First-principles data

| formula | system | theory | remark | log10(R_Cu(111)/R_SiO2) for uptake at 150 °C |
|---|---|---|---|---|
| Cu(111) (clean) vs. a-SiO2 (4.1 OH nm⁻²) | initial uptake of (cyclopentadienyl)trimethoxohafnium with no inhibitor, precursor at 10 Pa | transition-state theory on r2SCAN+rVV10 (no better than guessing on published processes) | this method missed its lab check on sticking probabilities; first steps on ideal surfaces, not a film's selectivity; one patch of a glass that a learned potential made; the slab has a lower form; this approach missed its lab check on selectivity | -1.2 |